Simulation summary

We ran MACE-MPA-0 (machine-learned potential) on Ru2NiSi2 (I4mm) (remark: without LO-TO splitting) and found that its highest phonon wavenumber at q = 0 (without LO–TO splitting) is 334 cm-1. We ran PET-OMAD-S (machine-learned potential) on Cu3AlTe4 (I-42m) (remark: without LO-TO splitting) and found that its highest phonon wavenumber at q = 0 (without LO–TO splitting) is 290 cm-1.